Q: What does r²SCAN give for InGa(PO4)2 (C2/m)?
A: The density is 4.64 g/cm³ and the cohesive energy is 5.17 eV/atom.

Task: estimate the r²SCAN+rVV10 result for Th2Ca2AsSe3 (I4/mmm) (face: (0 0 1)) (remark: 100% if the elements aren't told apart).
Answer: share of the equilibrium shape on its main form of face 65 %

Task: estimate the r²SCAN+rVV10 result for marcasite LiO2 (Pnnm).
Answer: net magnetic moment 0.00 μB/atom

Task: estimate the DD-r²SCANH with spin-orbit coupling result for In3Ga5O12 (Ia-3d).
Answer: calculated band gap 4.42 eV

Q: What does r²SCAN+rVV10 give for the nickel zinc gallium arsenide Ni5Zn3GaAs (R3m)?
A: The net magnetic moment is 0.00 μB/atom.

Task: estimate the r²SCAN result for Ti3Si (P42/n).
Answer: formation energy -0.53 eV/atom

Task: estimate the r²SCAN result for MoZr2BCN (Cmcm).
Answer: bulk modulus 267 GPa

Q: What does r²SCAN give for the (001) surface of Mo3Pd2 (I4/mmm)?
A: The surface energy is 2.01 J/m2.

Q: What does r²SCAN give for the rhodium thallium arsenide Rh2TlAs2 (I4/mmm)?
A: The volume is 21.4 Å³/atom.

Task: estimate the r²SCAN+rVV10 result for the (010) facet of SnZn2SiN4 (Pc).
Answer: surface energy 2.06 J/m2

Q: What does r²SCAN+rVV10 give for SnIn4Se2S6 (Cm)?
A: The density is 4.97 g/cm³, the energy above competing phases is 20 meV/atom and the cohesive energy is 3.59 eV/atom.

Task: estimate the r²SCAN+U result for NiRaP2O7 (P21/c).
Answer: bulk modulus 62 GPa

Q: What does r²SCAN+rVV10 give for the sodium lithium magnesium oxide Na6Li6MgO7 (R-3)?
A: The bulk modulus is 47 GPa.

Task: estimate the RPBE result for the (111) facet of manganese iridium telluride MnIrTe (F-43m) (slab: large).
Answer: adsorption energy of O by RPBE 0.37 eV

Task: estimate the PBEsol result for Ta2BS2 (R-3m).
Answer: density 9.04 g/cm³, energy above competing phases 89 meV/atom and states at Fermi level 0.30 per eV per atom

Q: What does r²SCAN give for Al2Ca4Sb2Se3 (C2/m)?
A: The bulk modulus is 47 GPa.

Q: What does HSEsol give for Sn7Cs24As2Te22Se (P1) (non-spin-polarized)?
A: The calculated band gap is 1.13 eV.

Task: estimate the r²SCAN result for the Zr-Ti-Al compound Zr2TiAl3 (R-3m).
Answer: net magnetic moment 0.00 μB/atom

Task: estimate the r²SCAN result for a neutral missing iron atom in Fe-Ni-Al compound Fe3NiAl4 (P4/mmm).
Answer: change of the net moment by a vacancy 2.07 μB

Task: estimate the r²SCAN+rVV10 result for BaLa2IrPdPt (Cmcm).
Answer: formation energy -0.83 eV/atom

Q: What does r²SCAN give for the (331) facet of AlZr3Ge2Si3 (Cmcm)?
A: The surface energy is 1.60 J/m2.

Q: What does r²SCANh give for Mo7MnMg23LiN32 (Cm)?
A: The calculated band gap with spin-orbit coupling is 2.26 eV, the density is 3.59 g/cm³ and the energy above competing phases is 49 meV/atom.

Task: estimate the r²SCAN result for the lithium neptunium germanide Li2NpGe2 (I4/mmm).
Answer: density 6.91 g/cm³, energy above competing phases 12 meV/atom, cohesive energy 3.56 eV/atom and states at Fermi level 0.26 per eV per atom

Q: What does r²SCAN give for the magnesium nickel tungsten nitride MgNiW4N8 (P2/m)?
A: The density is 10.34 g/cm³, the energy above competing phases is 189 meV/atom, the cohesive energy is 5.89 eV/atom and the states at Fermi level is 0.36 per eV per atom.